Task: estimate the DD-PBE0 on HSE06 geometries result for a C_i center in 4H-SiC (4H polytype, charge -1, spin 1/2, about Cs symmetry, nucleus: C with 1 C at 1.43 Å and 2 Si at 1.78 Å, with the most spin).
Answer: isotropic ¹³C hyperfine coupling constant 48.7 MHz, axial component b of the carbon-13 hyperfine tensor (A∥ = a + 2b) 56.7 MHz and net spin within the atom's Voronoi cell 0.584 electrons